At the LDA level, an O substitutional on C (next to 3 Nb and 2 Ta) in hexagonal ordered Ta0.5Nb0.5C (P-6m2) (25% O doping) shows a density of states within about 0.4 eV of the Fermi energy of 0.524 states/eV per atom.
At the LDA level, lautite (CuAsS) (Pnma) shows a density of states within about 0.4 eV of the Fermi energy of 0.105 states/eV per atom.
At the PBE level, a neutral missing Pt atom (next to 6 Ni, 2 Pt and 4 Sb) in tetragonal Pt3Ni3Sb2 (P-4m2) (32 atoms/cell) shows a density of states within about 0.4 eV of the Fermi energy of 0.797 states/eV per atom.
At the PBEsol level, an Ag substitutional on Hg (8-fold site) in rhombohedral Li4MgHg2Ge (R3m) (substituted fraction x = 1/8) shows a density of states within about 0.4 eV of the Fermi energy of 0.247 states/eV per atom.